Computed values

Formula	Symmetry	Case	Theory	Result
MoNiAl2	#225	-	DFT-HSE06	density of states within about 0.2 eV of the Fermi energy 0.656 states/eV per atom; Fermi-surface average of vF 5.407 10⁵ m/s
Li2PdAl	#216	lattice fixed to that of Li2AgAl	r²SCAN+SOC	density of states within about 0.2 eV of the Fermi energy 0.377 states/eV per atom; Fermi-surface average of vF 8.570 10⁵ m/s
Al2GaB2P5	#8	uniaxial strain ε = +1.5% along [010]	DFT-r2SCAN	lowest q = 0 optical phonon frequency ν_opt (minus sign if imaginary) 111.5 1/cm
La2PTe	R-3m	on the lattice of La2AsTe	DFT-r2SCAN	electrical resistivity at 300 K 36.6 μΩ·cm
WC-type ZrSe	-	-	r²SCAN+D3(BJ)-ATM	mean atomic volume 19.9 Å³ per atom
rhombohedral BaBiO3	#148	under biaxial strain of +0.75% in the (11-20) plane	DFT (LDA)	density of states within about 0.2 eV of the Fermi energy 0.080 states/eV per atom; avg. in-plane stress (+ = tension) 0.138 GPa
Sr2ZrO3F2	P4/nmm	-	HLE17	calculated E_gap 4.35 eV
KNa2Sb	#225	under biaxial strain of +0.8% in the (001) plane	DFT (LDA)	mean atomic volume 26.8 Å³ per atom